DFT results

DFT (PBE) gives Sc₃BSn (Pm3̄m, no. 221) a minimum optical phonon frequency ω_min at the Γ point (imaginary modes negative) of 123.0 1/cm.
EAM (force field) gives TiW (Cmmm, no. 65) (+0.8% biaxial strain in the (010) plane) a minimum optical phonon frequency ω_min at the Γ point (imaginary modes negative) of 100.8 1/cm.
In the lab, SbNbO4 (stibiocolumbite, Pna21) shows a refractive index of 2.419 (single crystal, at 589 nm, middle principal value). DFT (PBEsol) predicts that SbNbO₄ (P2₁/c, no. 14) (started as P21/c) has a minimum optical phonon frequency ω_min at the Γ point (imaginary modes negative) of 51.41 1/cm, an average high-frequency dielectric constant of 6.168 and a mean long-wavelength refractive index of 2.484.
Experiment gives unstrained ZrO2 (baddeleyite, P21/c) a size of the birefringence of 0.07 (single crystal, at 589 nm). Experiment gives unstrained ZrO2 (phase not stated) an electronic permittivity of 4.8 (refractive index squared) and a refractive index of 2.19 (average index). DFT (PBEsol) predicts that anatase-type ZrO₂ (-1.5% biaxial strain in the (001) plane) has a minimum optical phonon frequency ω_min at the Γ point (imaginary modes negative) of 98.46 1/cm, an average high-frequency dielectric constant of 4.462, a mean long-wavelength refractive index of 2.112 and a Δn (ne − no) of -0.052.
DFT (PBE) gives Cd₄S₃Se (P3m1, no. 156) (-1% biaxial strain in the (0001) plane) a minimum optical phonon frequency ω_min at the Γ point (imaginary modes negative) of 31.48 1/cm.
PET-MAD-S 1.6 (machine-learned potential) predicts that GeIn₂S₂Te₂ (I4̄m2, no. 119) has a minimum optical phonon frequency ω_min at the Γ point (imaginary modes negative) of -175.5 1/cm.
DFT (PBEsol) gives O2-LiCoO2 (P63mc) (-0.75% biaxial strain in the (0001) plane) a minimum optical phonon frequency ω_min at the Γ point (imaginary modes negative) of 68.96 1/cm.
SevenNet-l3i5 (machine-learned potential) gives Na₂GaAlO₄ (P3̄m1, no. 164) a minimum optical phonon frequency ω_min at the Γ point (imaginary modes negative) of -153.5 1/cm.
DFT (PBE) gives AlB2-type YB2 (P6/mmm) (+2.4% biaxial strain in the (0001) plane, other dimensions held) a minimum optical phonon frequency ω_min at the Γ point (imaginary modes negative) of 329.7 1/cm.
CHGNet 0.3.0 (machine-learned potential) predicts that LaNi₂ (P6/mmm, no. 191) has a minimum optical phonon frequency ω_min at the Γ point (imaginary modes negative) of 84.78 1/cm.
PET-MAD-S 1.6 (machine-learned potential) predicts that Ba₂Sn₂N₃F₃ (Cm, no. 8) has a minimum optical phonon frequency ω_min at the Γ point (imaginary modes negative) of 53.81 1/cm.
DFT (PBE) gives GeCSi₁₀ (Cm, no. 8) a minimum optical phonon frequency ω_min at the Γ point (imaginary modes negative) of 105.1 1/cm.